First-principles data

Task: estimate the rev-vdW-DF2 on r2SCAN+rVV10 geometries result for free-standing defect-free H-phase WSe2 monolayer with one Al adatom, at 2% biaxial tensile strain (remark: the same calculation in r2SCAN+rVV10 missed its lab check).
Answer: binding strength at the deepest site, measured from the isolated atom (positive if bound) 1.15 eV